Computed values

[transition-state theory on optB88-vdW//r2SCAN+rVV10] monoclinic HfO2(-111) chlorinated to 2.3 Cl/nm² at terminal sites and 6.9 Cl/nm² at bridging sites, Mo(CO)6 adsorbed, 1.31 nm² cell (remark: not checked against measurements; includes the strain of a crowded layer): log10 of the first-order rate constant for molecular desorption in s⁻¹ at 150 °C = 11.1, log10 of the first-order rate constant for molecular desorption in s⁻¹ at 250 °C = 12.2, log10 of the first-order rate constant for molecular desorption in s⁻¹ at 350 °C = 12.9
[transition-state theory on optB88-vdW//r2SCAN+rVV10] bare W(110) surface, tris(dimethylamino)silane adsorbed on a full inhibitor layer of butanethiol (bound by BuSH → C4H9S* + ½ H2; 6.1 per nm²), 1.48 nm² cell (remark: not checked against measurements; with estimated vibrations): log10 of the first-order rate constant for molecular desorption in s⁻¹ at 150 °C = 12.1
[transition-state theory on r2SCAN+rVV10] a-SiO2 slab with 4.1 surface OH per nm², tricarbonyl(trimethylenemethane)ruthenium adsorbed on a full inhibitor layer of phenol (bound by phenol + OH* → C6H5O* + H2O; 4.1 per nm²), 1.45 nm² cell (remark: not checked against measurements; one patch of a glass that a learned potential made; the slab has a lower form; with estimated vibrations): log10 of the first-order rate constant for molecular desorption in s⁻¹ at 150 °C = 12.3
[transition-state theory on ωB97M-V//r2SCAN+rVV10] (110) face of silicon in which every outermost atom carries one hydrogen atom, HfCl4 adsorbed, 1.25 nm² cell (remark: not checked against measurements): log10 of the first-order rate constant for molecular desorption in s⁻¹ at 150 °C = 12.0, log10 of the first-order rate constant for molecular desorption in s⁻¹ at 250 °C = 12.8
[transition-state theory on optB88-vdW//r2SCAN+rVV10] OH-covered wurtzite CoO(0001) (5.7 bridging OH/nm²) as a model for the native oxide on Co, HfCl4 adsorbed on a full inhibitor layer of butanethiol (bound by BuSH + OH* → C4H9S* + H2O; 5.7 per nm²), less one molecule per cell,, 1.40 nm² cell (remark: not checked against measurements; this method nearly closes the oxide's gap; with estimated vibrations): log10 of the first-order rate constant for molecular desorption in s⁻¹ at 150 °C = 7.9, log10 of the first-order rate constant for molecular desorption in s⁻¹ at 250 °C = 9.9, log10 of the first-order rate constant for molecular desorption in s⁻¹ at 350 °C = 11.1
[transition-state theory on optB88-vdW//r2SCAN+rVV10] bare Mo(110) surface, (cyclopentadienyl)indium adsorbed on a full inhibitor layer of butanethiol (bound by BuSH → C4H9S* + ½ H2; 5.9 per nm²), less one molecule per cell,, 1.54 nm² cell (remark: not checked against measurements; with estimated vibrations): log10 of the first-order rate constant for molecular desorption in s⁻¹ at 150 °C = 11.9, log10 of the first-order rate constant for molecular desorption in s⁻¹ at 250 °C = 12.7
[transition-state theory on optB88-vdW//r2SCAN+rVV10] bare Ru(0001) surface, tetrakis(dimethylamido)hafnium adsorbed on a full inhibitor layer of butylsilane (bound by SiH3(nBu) → SiC4H10* + H2; 6.3 per nm²), less one molecule per cell,, 1.57 nm² cell (remark: not checked against measurements; the reference layer relaxed to a lower form; with estimated vibrations): log10 of the first-order rate constant for molecular desorption in s⁻¹ at 150 °C = 10.4, log10 of the first-order rate constant for molecular desorption in s⁻¹ at 250 °C = 12.1
[transition-state theory on r2SCAN+rVV10] amorphous Al2O3 with 7.2 OH per nm², carrying the product of O-H* + MoOF4 → O-MoOF3* + HF, H2 adsorbed, 1.11 nm² cell (remark: not checked against measurements; one patch of a glass that a learned potential made; the slab has a lower form): log10 of the first-order rate constant for molecular desorption in s⁻¹ at 350 °C = 13.1, log10 of the first-order rate constant for molecular desorption in s⁻¹ at 450 °C = 13.1
[transition-state theory on r2SCAN+rVV10] Cu2O(100) with 5.6 bridging OH per nm² (a model of copper's native oxide), carrying the product of Mo(C6H6)2 → C12H11Mo* + H* (by C-H scission), H2 adsorbed, 1.43 nm² cell (remark: not checked against measurements; the precursor's own reaction is doubtful): log10 of the first-order rate constant for molecular desorption in s⁻¹ at 350 °C = 13.1, log10 of the first-order rate constant for molecular desorption in s⁻¹ at 450 °C = 13.1
[transition-state theory on r2SCAN+rVV10] bare Cu(111) surface, (tert-butylimido)tris(dimethylamido)tantalum adsorbed on a full inhibitor layer of aniline (bound by aniline → C6H6N* + ½ H2; 5.4 per nm²), 1.48 nm² cell (remark: not checked against measurements; with estimated vibrations): log10 of the first-order rate constant for molecular desorption in s⁻¹ at 150 °C = 12.8
[transition-state theory on HSE06-D3(BJ)//r2SCAN+rVV10] amorphous Ta2O5 with 4.7 OH per nm², MoCl5 adsorbed on a full inhibitor layer of acetylacetone (enol) (bound by Hacac + OH* → C5H7O2* + H2O; 3.1 per nm²), 1.27 nm² cell (remark: not checked against measurements; one patch of a glass that a learned potential made; the slab has a lower form; with estimated vibrations): log10 of the first-order rate constant for molecular desorption in s⁻¹ at 550 °C = 11.4
[transition-state theory on rev-vdW-DF2//r2SCAN+rVV10] bare TiC(100), tricarbonyl(trimethylenemethane)ruthenium adsorbed on a full inhibitor layer of butanethiol (bound by BuSH → C4H9S* + H*; 2.5 per nm²), 1.21 nm² cell (remark: not checked against measurements; with estimated vibrations): log10 of the first-order rate constant for molecular desorption in s⁻¹ at 150 °C = 12.6
[transition-state theory on optB88-vdW//r2SCAN+rVV10] bare (100) face of TiN, (1,3-cyclohexadiene)(p-cymene)ruthenium adsorbed on a full inhibitor layer of aniline (bound by aniline → C6H6N* + ½ H2; 4.5 per nm²), 1.78 nm² cell (remark: not checked against measurements; with estimated vibrations): log10 of the first-order rate constant for molecular desorption in s⁻¹ at 150 °C = 10.4, log10 of the first-order rate constant for molecular desorption in s⁻¹ at 250 °C = 12.0
[transition-state theory on ωB97M-V//r2SCAN+rVV10] a-Si3N4 surface bearing 4.3 NH2 groups and 4.3 NH groups per nm², HfCl4 adsorbed on a full inhibitor layer of octylphosphonic acid (bound by OctPO3H2 + NH2* → PC8H18O3* + NH3; 4.3 per nm²), 1.16 nm² cell (remark: not checked against measurements; one patch of a glass that a learned potential made; the slab has a lower form; with estimated vibrations): log10 of the first-order rate constant for molecular desorption in s⁻¹ at 150 °C = 11.2, log10 of the first-order rate constant for molecular desorption in s⁻¹ at 250 °C = 12.2, log10 of the first-order rate constant for molecular desorption in s⁻¹ at 350 °C = 12.9
[transition-state theory on optB88-vdW//r2SCAN+rVV10] bare Pt(111) surface, tetrakis(dimethylamido)hafnium adsorbed on a full inhibitor layer of butanal (bound by butanal → C4H7O* + ½ H2; 5.4 per nm²), 1.67 nm² cell (remark: not checked against measurements; the reference layer relaxed to a lower form; with estimated vibrations): log10 of the first-order rate constant for molecular desorption in s⁻¹ at 150 °C = 10.8, log10 of the first-order rate constant for molecular desorption in s⁻¹ at 250 °C = 12.4
[transition-state theory on ωB97M-V//r2SCAN+rVV10] a-WO3 surface (4.1 OH nm⁻²) representing the native oxide of tungsten, MoO2Cl2 adsorbed on a full inhibitor layer of trimethoxy(propyl)silane (bound by Si(nPr)(OMe)3 + H* → SiC5H13O2* + CH4O; 2.0 per nm²), less one molecule per cell,, 1.46 nm² cell (remark: not checked against measurements; one patch of a glass that a learned potential made; with estimated vibrations): log10 of the first-order rate constant for molecular desorption in s⁻¹ at 250 °C = 12.0